Computed values

Formula & System & Functional & Remark & Oxygen-17 quadrupolar coupling C_Q [MHz] \\
\hline
a-InGaZnO$_4$ at a low density of 4.75 g/cm³ & O atom (bonded to 3 In and 1 Zn; to 3 In without the defect; 2.59 Å from the defect) at an O vacancy holding one H (charge -1; as H on metal; the missing O was bonded to 2 In and 1 Ga; nearest metals Ga at 1.8 Å, In at 2.2 Å, Zn at 2.7 Å, Ga at 3.0 Å and In at 3.2 Å) & HSE06 on r2SCAN geometries & such values missed their lab check; a learned potential made the glass; it may ionize in a larger cell; metals trap two of the electrons, and in HSE06 such forms are almost never as stable as charge +1 & -4.77 \\